Calculated properties

1. KAuH2 (Immm): DFT (r2SCAN) atomic volume 18.8 Å^3/atom
2. ordered CdS0.6Se0.2Te0.2 (R3m): Stillinger-Weber (force field) atomic volume 27.0 Å^3/atom
3. MgY3N (Pm-3m), (001)-plane biaxial strain: +3%: PET-OMAD-S (machine-learned potential) atomic volume 23.1 Å^3/atom
4. FeNi7 (Fm-3m): MACE-MPA-0 (machine-learned potential) atomic volume 11.0 Å^3/atom